1. Na2BeSe2 in Ibam, #72: HSE06 hybrid DFT calculated E_g (direct) 3.97 eV